Computed values

Ni2Cu (C2/c), (001) surface, 6.1 Å film / r2SCAN / surface energy per unit area: 1.85 J/m2
CsVS2(100) surface (C2/c), thickness t = 10.2 Å / MS1 (remark: doubtful: it includes the strain energy of another functional's geometry) / surface energy per unit area: 0.28 J/m2
MgSc2Pd4Sn(11-20) surface (R-3m), thickness t = 4.6 Å / PET-MAD-S 1.6 (machine-learned potential) / surface energy per unit area: 1.21 J/m2
Y2Al3Si2(100) surface (C2/m), thickness t = 19.8 Å / LDA (remark: doubtful: it includes the strain energy of another functional's geometry) / surface energy per unit area: 1.44 J/m2